First-principles data

## monoclinic HfPtS2Se2 (space group Pm, monoclinic)
PBE+D3(BJ) results
shortest distance from Hf to its first shell of neighbours: 2.489 Å
longest distance from Hf to its first shell of neighbours: 2.720 Å

## monoclinic C2HfTa (space group Cm, monoclinic)
r2SCAN meta-GGA results
shortest distance from Hf to its first shell of neighbours: 2.266 Å
longest distance from Hf to its first shell of neighbours: 2.304 Å

## HfWTi2Si4 (space group Pm)
DFT (PBEsol) results
shortest distance from Hf to its first shell of neighbours: 2.605 Å
longest distance from Hf to its first shell of neighbours: 2.781 Å

## monoclinic HfO8Ti3 (space group Cm, monoclinic)
DFT (PBEsol) results
shortest distance from Hf to its first shell of neighbours: 1.983 Å
longest distance from Hf to its first shell of neighbours: 2.201 Å

## HfMoCN (space group Pm)
DFT (PBEsol) results
shortest distance from Hf to its first shell of neighbours: 2.094 Å
longest distance from Hf to its first shell of neighbours: 2.276 Å

## monoclinic GeHfO8SnZr (space group Pm, monoclinic)
DFT (PBEsol) results
shortest distance from Hf to its first shell of neighbours: 2.053 Å
longest distance from Hf to its first shell of neighbours: 2.098 Å

## Hf2CrN3 (space group P-3m1), +4.5% biaxial strain in the (0001) plane, other dimensions held
DFT (PBE) results
remark: doubtful
shortest distance from Hf to its first shell of neighbours: 2.273 Å

## monoclinic CHfN5Ti5 (space group Cm, monoclinic)
DFT (PBE) results
shortest distance from Hf to its first shell of neighbours: 2.196 Å
longest distance from Hf to its first shell of neighbours: 2.212 Å

## monoclinic hafnium titanate (space group C2/m, monoclinic)
DFT (PBEsol) results
shortest distance from Hf to its first shell of neighbours: 2.010 Å
longest distance from Hf to its first shell of neighbours: 2.123 Å

## Hf5Nb3 (space group Pm)
DFT-LDA results
shortest distance from Hf to its first shell of neighbours: 2.743 Å
longest distance from Hf to its first shell of neighbours: 3.140 Å

## Hf3ZrS6Se2 (space group Cm)
PBE+D3(BJ) results
shortest distance from Hf to its first shell of neighbours: 2.535 Å
longest distance from Hf to its first shell of neighbours: 2.657 Å

## monoclinic HfN4Nb2Ti (space group P2/m, monoclinic)
DFT (PBEsol) results
shortest distance from Hf to its first shell of neighbours: 2.179 Å
longest distance from Hf to its first shell of neighbours: 2.180 Å

## monoclinic HfMoO5 (space group Pm, monoclinic)
DFT (PBE) results
shortest distance from Hf to its first shell of neighbours: 1.975 Å
longest distance from Hf to its first shell of neighbours: 2.406 Å

## monoclinic HfN6Nb5 (space group C2/m, monoclinic)
DFT (PBE) results
shortest distance from Hf to its first shell of neighbours: 2.168 Å
longest distance from Hf to its first shell of neighbours: 2.229 Å

## HfZrO4 (space group P21/m)
DFT (PBEsol) results
shortest distance from Hf to its first shell of neighbours: 2.057 Å
longest distance from Hf to its first shell of neighbours: 2.063 Å

## Hf3ScTi4Si8 (space group Pm)
DFT (PBEsol) results
shortest distance from Hf to its first shell of neighbours: 2.654 Å
longest distance from Hf to its first shell of neighbours: 2.891 Å

## Hf4S5Te3 (space group Pm)
PBE+D3(BJ) results
shortest distance from Hf to its first shell of neighbours: 2.506 Å
longest distance from Hf to its first shell of neighbours: 2.887 Å

## monoclinic HfO4Sn (space group P2/c, monoclinic)
DFT (PBE) results
shortest distance from Hf to its first shell of neighbours: 2.056 Å
longest distance from Hf to its first shell of neighbours: 2.127 Å

## tetragonal Hf2O8SiTi (space group I-4m2, tetragonal), ε_[110] = +2.4%, uniaxial
DFT (PBEsol) results
remark: doubtful
shortest distance from Hf to its first shell of neighbours: 2.073 Å

## HfZr3O8 (space group I-42m)
DFT (PBE) results
remark: doubtful
shortest distance from Hf to its first shell of neighbours: 2.078 Å
longest distance from Hf to its first shell of neighbours: 2.078 Å